DFT results

## 4H hexagonal LaScO3, stress-free, space group P31c
r²SCAN+rVV10 results
remark: not checked against measurements; the 4H hexagonal cell's phonons weren't tested
shortest unit-cell edge: 5.748 Å
length of the intermediate cell axis: 5.748 Å
maximum cell edge length, max(a, b, c): 9.878 Å
V/f.u.: 70.65 Å^3
maximum ionic displacement relative to the ideal sites: 0.83 Å